Calculated properties

At the PBEsol level, V<sub>2</sub>Ir<sub>5</sub>Mn [Amm2] shows a mean density of states in a window of roughly ±0.2 eV centred on E<sub>F</sub> of 0.621 states/eV per atom, a spin polarization near the Fermi level of -23.03 % and a highest spin magnetic moment among all atomic sites of 1.806 Bohr magnetons.

At the r²SCAN level, Ta<sub>3</sub>Ti<sub>2</sub>W<sub>3</sub> [Immm] shows a mean density of states in a window of roughly ±0.2 eV centred on E<sub>F</sub> of 0.993 states/eV per atom.

At the r²SCAN level, Au<sub>2</sub>AgCu<sub>2</sub>Ga<sub>2</sub> [C2/m] shows a mean density of states in a window of roughly ±0.2 eV centred on E<sub>F</sub> of 0.254 states/eV per atom.

At the AM05 level, Fe<sub>4</sub>Cd<sub>3</sub>Ge [P4/mmm] (on the lattice of Fe4Al3Ge) shows a mean density of states in a window of roughly ±0.2 eV centred on E<sub>F</sub> of 0.868 states/eV per atom, a spin polarization near the Fermi level of -52.60 % and a highest spin magnetic moment among all atomic sites of 1.766 Bohr magnetons.

According to r2SCAN+D3(BJ)-ATM, Cu<sub>4</sub>Si [I4/m] (+1% uniaxial strain along [110]) has a mean density of states in a window of roughly ±0.2 eV centred on E<sub>F</sub> of 0.243 states/eV per atom, a strain energy per atom of 0.537 meV atom⁻¹ and a uniaxial stress σ (positive in tension) of 1.458 GPa.

According to SG4, TaPd<sub>6</sub>Al [P4/mmm] (-1% uniaxial strain along [001]) has a mean density of states in a window of roughly ±0.2 eV centred on E<sub>F</sub> of 0.128 states/eV per atom, a strain energy per atom of 0.926 meV atom⁻¹ and a uniaxial stress σ (positive in tension) of -1.902 GPa.

According to WC, TiHfCN [P4/mmm] has a mean density of states in a window of roughly ±0.2 eV centred on E<sub>F</sub> of 0.291 states/eV per atom and an average band velocity magnitude at E<sub>F</sub> of 6.755 10⁵ m/s.

At the MVS level, Zr<sub>3</sub>Ga [Pm-3m] shows a mean density of states in a window of roughly ±0.2 eV centred on E<sub>F</sub> of 0.710 states/eV per atom and an average band velocity magnitude at E<sub>F</sub> of 3.543 10⁵ m/s.

According to PBEsol, VTiCN [R3m] has a mean density of states in a window of roughly ±0.2 eV centred on E<sub>F</sub> of 0.410 states/eV per atom and an average band velocity magnitude at E<sub>F</sub> of 4.390 10⁵ m/s.

According to LDA, Ca<sub>2</sub>IrO<sub>4</sub> [I4/mmm] (on the lattice of Sr2IrO4) has a mean density of states in a window of roughly ±0.2 eV centred on E<sub>F</sub> of 0.524 states/eV per atom.

According to PBEsol, MoPt2Se4STe [Cm] has a mean density of states in a window of roughly ±0.2 eV centred on E<sub>F</sub> of 0.431 states/eV per atom.

According to r²SCAN, FeIr<sub>4</sub>Ni<sub>4</sub> [I4/mmm] has a mean density of states in a window of roughly ±0.2 eV centred on E<sub>F</sub> of 0.970 states/eV per atom, a spin polarization near the Fermi level of -0.27 % and a highest spin magnetic moment among all atomic sites of 2.905 Bohr magnetons.